First-principles data

With PET-OMat-S (machine-learned potential), we obtain for tetragonal Cd4SeSTe2 in P4/mmm a wavenumber of the lowest-lying optical phonon at the Brillouin zone centre (negative if imaginary) of -70.72 cm-1.
Calculations on rhombohedral V2Ag4GaSi in R-3m with SevenNet-l3i5 (machine-learned potential) yield a c11 of 150.1 GPa, a c12 of 123.1 GPa, a c13 of 101.7 GPa, a c33 of 157.1 GPa and a c44 of 4.10 GPa.
With PBE, we obtain for hexagonal ScVPSb in P63mc (at 15 GPa) (remark: doubtful) a DOS near EF (about ±0.2 eV) of 0.254 states/eV per atom.
Calculations on Sn3Ge5 in P3m1 (at 2 GPa) with r2SCAN yield an atomic volume of 26.5 Å3/atom.